First-principles data

rVV10 gives trigonal MnW2S4Se2 [P3m1] (remark: not the ground state) a net magnetization of 0.11 Bohr magnetons per atom.
HSE12 predicts that cubic double perovskite MnSr2TeO6 (remark: not the ground state) has a net magnetization of 0.50 Bohr magnetons per atom.
HISS predicts that hexagonal ZnTi2 [P6_3/mmc] (lattice parameters set to Ti2Al values) (remark: doubtful: the cells may be in different spin or electronic states, so their differences needn't come from the stated change) has a net magnetization of 0.70 Bohr magnetons per atom.
LDA predicts that tetragonal ordered Mo0.5W0.5O2 [P4/mmm] (remark: doubtful: a missing or small moment may come from starting with too little spin, or none) has a net magnetization of 0.28 Bohr magnetons per atom.
PBEsol+SOC gives FeCoGa2 [C2/m] a net magnetization of 0.09 Bohr magnetons per atom.
r²SCAN+SOC gives tetragonal InRh2Fe [P4/mmm] (uniaxially strained by -4.5% along [100]) a net magnetization of 1.14 Bohr magnetons per atom.
HSEsol predicts that hexagonal Ni5Pt [P-6m2] (ε_biax = -1.5% in the (0001) plane) has a net magnetization of 0.78 Bohr magnetons per atom.
HSE06 predicts that tetragonal Ga3Co4Ge [P4/mmm] (uniaxially strained by +1% along [110], zero transverse strain) has a net magnetization of 0.43 Bohr magnetons per atom.
HSE06 gives cubic NiPt7 [Fm-3m] (ε_biax = +2% in the (001) plane) (remark: doubtful) a net magnetization of 0.48 Bohr magnetons per atom.
r²SCAN+rVV10 gives tetragonal CoLaSb2 [P4/nmm] a net magnetization of 0.31 Bohr magnetons per atom.
SCAN+rVV10 predicts that TiTaZn2 [P4/mmm] has a net magnetization of 0.23 Bohr magnetons per atom.
PBEsol predicts that V4SiS8 [F-43m] (on the lattice of V4SiSe8) has a net magnetization of 0.30 Bohr magnetons per atom.
PBEsol predicts that tetragonal VGeO4 [I-4] (uniaxially strained by -3% along [001]) has a net magnetization of 0.17 Bohr magnetons per atom.
PBEsol predicts that hexagonal TiN [P-6m2] has a net magnetization of 0.21 Bohr magnetons per atom.
rVV10 gives Re2MoS5Te [P3m1] a net magnetization of 0.05 Bohr magnetons per atom.
AM05 predicts that γ′-AlNi3 [Pm-3m] (ε_biax = +1.6% in the (001) plane) has a net magnetization of 0.15 Bohr magnetons per atom. When unstrained AlNi3 (L12, Pm-3m) is measured, the saturation moment per atom is 0.0575 μB.